DFT results

Task: estimate the HISS + transition-state theory with a kT/h prefactor result for a regular O atom near the interface of SiO2 on 4H-SiC(1-100) (1.2 Å into the amorphous SiO2 from interface 2, total charge +1, reaction: H in a bond of the channel → H on the interface's O) (remark: one path at one site in one model; the bonds that change differ from those named; not checked against measurements).
Answer: log10 of the zero-point-corrected forward rate per second (at 125 °C) 2.3, log10 of the zero-point-corrected forward rate per second (at 400 °C) 6.9, log10 of the zero-point-corrected reverse rate per second (at 125 °C) -12.7 and log10 of the zero-point-corrected reverse rate per second (at 400 °C) -2.0